Simulation summary

Formula; Symmetry; System; Method; Result
AuPtTi; -; (001)-oriented slab, ca. 8 Å thick, in the ordered crystal's own setting; PBEsol+DMFT; "largest lasting moment of a d shell in the paramagnet 0.195 μB; largest instantaneous moment of a d shell 1.586 μB; mass enhancement of the quasiparticles 1.148"
iron(III) arsenate; C2, #5; -; PBEsol+DMFT; "largest lasting moment of a d shell in the paramagnet 4.677 μB; largest instantaneous moment of a d shell 4.707 μB"
Ni₃Pt₂Fe₃; P4mm, #99; -; PBEsol+DMFT; "largest lasting moment of a d shell in the paramagnet 2.569 μB; largest instantaneous moment of a d shell 2.795 μB"
Nb2VPt; P42/mmc; -; PBEsol+DMFT; "largest lasting moment of a d shell in the paramagnet 0.668 μB; largest instantaneous moment of a d shell 2.016 μB"
Ru₂SrBGe₂; P4/mmm, #123; -; PBEsol+DMFT; "largest lasting moment of a d shell in the paramagnet 0.069 μB; largest instantaneous moment of a d shell 1.438 μB"
CoNi4; C2/m; -; PBEsol+DMFT; "largest lasting moment of a d shell in the paramagnet 0.999 μB; largest instantaneous moment of a d shell 1.678 μB; mass enhancement of the quasiparticles 2.324"
NiPdFe₂; I4/mmm, #139; -; PBEsol+DMFT; "largest lasting moment of a d shell in the paramagnet 2.432 μB; largest instantaneous moment of a d shell 2.699 μB"
CdAs2; I4122; Nb substituting for Cd, 1 in 8; PBEsol+DMFT; "largest lasting moment of a d shell in the paramagnet 1.366 μB; largest instantaneous moment of a d shell 2.034 μB"
WMo2VTe8; P3m1; neutral Te vacancy (site 2 of 8), 36-atom cell; PBEsol+DMFT; "largest lasting moment of a d shell in the paramagnet 0.739 μB; largest instantaneous moment of a d shell 1.976 μB"
WC-type vanadium(III) nitride; -; -; PBEsol+DMFT; "largest lasting moment of a d shell in the paramagnet 0.032 μB; largest instantaneous moment of a d shell 1.667 μB; mass enhancement of the quasiparticles 1.234"
Mo₃RbSe₃; P6₃/m, #176; (0001) surface, 4.5 Å thin film; PBEsol+DMFT; "largest lasting moment of a d shell in the paramagnet 0.183 μB; largest instantaneous moment of a d shell 1.717 μB"
IrRuMoO₆; P3m1, #156; neutral Hᵢ center, cell size N_atoms = 36; PBEsol+DMFT; "largest lasting moment of a d shell in the paramagnet 1.835 μB; largest instantaneous moment of a d shell 2.174 μB"
Al₃Fe₂Si; Fd3̄m, #227; Au_Fe center, substituted fraction x = 1/8; PBEsol+DMFT; "largest lasting moment of a d shell in the paramagnet 0.331 μB; largest instantaneous moment of a d shell 1.676 μB"
NiSrGe₃; I4mm, #107; neutral V_Sr center, cell size N_atoms = 25; PBEsol+DMFT; "largest lasting moment of a d shell in the paramagnet 0.054 μB; largest instantaneous moment of a d shell 0.972 μB"
MnRuSe2; P-4m2; sheet, 2 layers; PBEsol+DMFT; "largest lasting moment of a d shell in the paramagnet 2.827 μB; largest instantaneous moment of a d shell 3.236 μB"
Pt₃RhZr₂Si₄; P4̄m2, #115; neutral V_Si center (site 1 of 3), cell size N_atoms = 40; PBEsol+DMFT; "largest lasting moment of a d shell in the paramagnet 0.000 μB; largest instantaneous moment of a d shell 1.183 μB"